Simulation summary

When a (0 0 1) slab of orthorhombic AgCu2Sn (Cmcm) (6.6 Å thick film) is calculated with DFT (r2SCAN), the surface energy is 0.92 J m-2.